Calculated properties

[r2SCAN] NiSnAs (space group Pmn21): average Ni Bader charge = -0.22 e, average Sn Bader charge = 0.52 e, average As Bader charge = -0.30 e